{"compound": "B20 NiSi(001) surface", "system": "4.5 Å thin film", "method": "PET-OMAD-S (machine-learned potential)", "surface energy [J m-2]": 1.11}
{"compound": "tetragonal ordered Hf₀.₅Ti₀.₅N(110) surface", "space_group": "P4/mmm, tetragonal", "system": "8.8 Å thin film", "method": "DFT (PBEsol)", "surface energy [J m-2]": 1.57}
{"compound": "rhombohedral Ag₂Cu₂Al(112̄0) surface", "space_group": "R3m, rhombohedral", "system": "7.0 Å thin film", "method": "DFT (PBE)", "remark": "doubtful: it includes the strain energy of another functional's geometry", "surface energy [J m-2]": 0.90}
{"compound": "rutile VO₂(100) surface", "space_group": "P4₂/mnm, tetragonal", "system": "4.5 Å thin film", "method": "DFT (PBEsol)", "surface energy [J m-2]": 0.83}
{"compound": "monoclinic TiW₄(100) surface", "space_group": "C2/m, monoclinic", "system": "19.4 Å thin film", "method": "PET-OMat-S (machine-learned potential)", "surface energy [J m-2]": 3.35}
{"compound": "monoclinic ordered Hf₀.₅Ti₀.₅Se₂(010) surface", "space_group": "Pc, monoclinic", "system": "19.4 Å thin film", "method": "MACE-MPA-0 (machine-learned potential)", "surface energy [J m-2]": 0.59}
{"compound": "cubic In(110) surface", "space_group": "Im3̄m, cubic", "system": "8.1 Å thin film", "method": "RPBE", "remark": "doubtful: it includes the strain energy of another functional's geometry", "surface energy [J m-2]": 0.18, "observed": "In (I4/mmm): mean surface energy 0.63 J/m² (generally measured just below the melting point)"}
{"compound": "tetragonal Hf₂TiN₃(110) surface", "space_group": "I4/mmm, tetragonal", "system": "8.9 Å thin film", "method": "SevenNet-0 (machine-learned potential)", "surface energy [J m-2]": 1.23}
{"compound": "BaSrHf2O6", "space_group": "I-42m", "system": "(100) surface, 11.6 Å film", "method": "MACE-MPA-0 (machine-learned potential)", "surface energy [J m-2]": 1.16}
{"compound": "wurtzite GaSb(101̄0) surface", "space_group": "P6₃mc, hexagonal", "system": "11.4 Å thin film", "method": "DFT (PBE)", "surface energy [J m-2]": 0.38}
{"compound": "clinopyroxene MgGeO₃(001) surface", "system": "5.1 Å thin film", "method": "DFT (PBE)", "remark": "doubtful: it includes the strain energy of another functional's geometry", "surface energy [J m-2]": 1.16}
{"compound": "Ag(110) surface", "system": "11.7 Å thin film", "method": "DFT-LDA", "remark": "doubtful: it includes the strain energy of another functional's geometry", "surface energy [J m-2]": 1.34, "observed": "Ag (Fm-3m): mean surface energy 1.14 J/m² (crystal-vapor)"}
{"compound": "tetragonal LaIrSi₃(100) surface", "space_group": "I4mm, tetragonal", "system": "8.5 Å thin film", "method": "DFT (r2SCAN)", "remark": "doubtful: it includes the strain energy of another functional's geometry", "surface energy [J m-2]": 1.30}
{"compound": "zinc-blende AlP", "space_group": "F-43m", "system": "(110) surface, 11.7 Å film", "method": "PBE+D3(BJ)", "surface energy [J m-2]": 1.16}
{"compound": "monoclinic In₂Si₂O₇(110) surface", "space_group": "C2/m, monoclinic", "system": "5.2 Å thin film", "method": "DFT-LDA", "remark": "doubtful: it includes the strain energy of another functional's geometry", "surface energy [J m-2]": 1.35}
{"compound": "C40 TaSi2", "space_group": "P6422", "system": "(0001) surface, 10.9 Å film", "method": "DFT (r2SCAN)", "remark": "doubtful: it includes the strain energy of another functional's geometry", "surface energy [J m-2]": 2.51}
{"compound": "cubic Mn₃Si(110) surface", "space_group": "Fm3̄m, cubic", "system": "6.0 Å thin film", "method": "PET-OMat-S (machine-learned potential)", "surface energy [J m-2]": 2.29}
{"compound": "tetragonal AgO(001) surface", "system": "9.2 Å thin film", "method": "MACE-MPA-0 (machine-learned potential)", "surface energy [J m-2]": 0.58}
{"compound": "NbW", "space_group": "Cmmm", "system": "(010) surface, 9.1 Å film", "method": "PET-MAD-S 1.6 (machine-learned potential)", "surface energy [J m-2]": 2.81}
{"compound": "trigonal LaYO₃(112̄0) surface", "space_group": "P3̄m1, trigonal", "system": "5.6 Å thin film", "method": "DFT (PBE)", "remark": "doubtful: it includes the strain energy of another functional's geometry", "surface energy [J m-2]": 1.21}
{"compound": "α-CuV₂O₆(100) surface", "space_group": "P1̄, triclinic", "system": "10.0 Å thin film", "method": "r2SCAN+D3(BJ)", "remark": "doubtful: it includes the strain energy of another functional's geometry", "surface energy [J m-2]": 0.83}
{"compound": "orthorhombic LiSi₂N₃(110) surface", "space_group": "Cmc2₁, orthorhombic", "system": "13.7 Å thin film", "method": "DFT (r2SCAN)", "remark": "doubtful: it includes the strain energy of another functional's geometry", "surface energy [J m-2]": 1.91}
{"compound": "rutile GeO₂(100) surface", "system": "8.8 Å thin film", "method": "rigid-ion Morse (force field)", "surface energy [J m-2]": 2.10}
{"compound": "orthorhombic ordered InSe₀.₅S₀.₅(100) surface", "space_group": "Pmn2₁, orthorhombic", "system": "4.0 Å thin film", "method": "MACE-MPA-0+D3(BJ) (machine-learned potential)", "surface energy [J m-2]": 0.28}
{"compound": "monoclinic TaVO₅(010) surface", "space_group": "P2₁/m, monoclinic", "system": "3.7 Å thin film", "method": "PET-MAD-S 1.6 (machine-learned potential)", "surface energy [J m-2]": 0.56}
{"compound": "C14 Laves phase YRe₂(101̄0) surface", "system": "9.4 Å thin film", "method": "DFT (PBE)", "surface energy [J m-2]": 1.98}
{"compound": "corundum-type Ti₂O₃(0001) surface", "system": "6.9 Å thin film", "method": "DFT (PBE)", "remark": "doubtful: it includes the strain energy of another functional's geometry", "surface energy [J m-2]": 1.59}
{"compound": "rhombohedral Li₂NbBiO₆(112̄0) surface", "space_group": "R3̄, rhombohedral", "system": "7.8 Å thin film", "method": "MACE-MPA-0+D3(BJ) (machine-learned potential)", "surface energy [J m-2]": 1.04}
{"compound": "orthorhombic TiSiO₄(010) surface", "space_group": "Cmmm, orthorhombic", "system": "9.4 Å thin film", "method": "vdW-DF-cx", "surface energy [J m-2]": 1.61}
{"compound": "monoclinic InAl₆(100) surface", "space_group": "C2/m, monoclinic", "system": "4.7 Å thin film", "method": "DFT (PBEsol)", "surface energy [J m-2]": 0.93}
{"compound": "wulfenite (PbMoO₄)", "space_group": "I4₁/a, tetragonal", "system": "(001) facet, 12.0 Å thin film", "method": "DFT (r2SCAN)", "surface energy [J m-2]": 0.32}
{"compound": "rhombohedral ordered Sc₀.₅In₀.₅N(112̄0) surface", "space_group": "R3̄m, rhombohedral", "system": "4.9 Å thin film", "method": "PET-OMat-S (machine-learned potential)", "surface energy [J m-2]": 2.04}